Calculated properties

an O vacancy near the interface of SiO2 on Si(001) (5.9 Å into the amorphous SiO2 from interface 1, total charge 0, reaction: Si-Si + a free H atom → Si• + H-Si, or a bridge of H) was studied in RPBE (remark: one path at one site in one model; more than one step, with one saddle converged; r2SCAN's zero-point terms may not suit the hybrids; not checked against measurements), where its transition-state energy relative to the neutral site plus a free H atom equals 0.43 eV.